Computed values

Task: estimate the DFT (PBE) result for a (0001)-oriented surface of ω-Zr (8.3 Å thick film) (remark: doubtful: it includes the strain energy of another functional's geometry).
Answer: surface energy 2.06 J m-2
Measurements on Zr (α (hcp), P63/mmc) find a mean surface energy of 1.9 J/m².

Q: What does PET-OMAD-S (machine-learned potential) give for the (10-10) surface of NaHg2 (P6/mmm) (17.9 Å film)?
A: The surface energy is 0.58 J m-2.